DFT results

single Ge hop via Si⁰-Si²⁺-O (Si(001)/SiO2 interface, model A, entry no. 3, r(Si-Si) = 2.40 Å, θ(Si-O-Si) = 126°, strain ε = +0.6%) by DFT-HSE06 → energy change in the hop -0.301 eV, migration barrier 0.49 eV
B hopping along Si⁰-Ge(for Si³⁺)-O at a Si(110)/SiO2 interface, model E (entry 2: Si-Si 2.30 Å, Si-O-Si 121°) with charge +1 by PET-MAD (a learned potential) → energy change in the hop 0.402 eV, migration barrier 0.572 eV
H hopping along Si³⁺-Si³⁺-CH2(for O) at a Si(110)/SiO2 interface, model H (entry 10: Si-Si 2.32 Å, Si-O-Si 122°) by PET-MAD (a learned potential) → energy change in the hop 0.106 eV, migration barrier 1.56 eV
O hopping along Ge(for Si⁰)-Si²⁺-CH2(for O) at a Si(111)/SiO2 interface, model C (entry 45: Si-Si 2.42 Å, Si-O-Si 139°) with charge +1 by DFT-HSE06 → energy change in the hop 1.26 eV, migration barrier 3.77 eV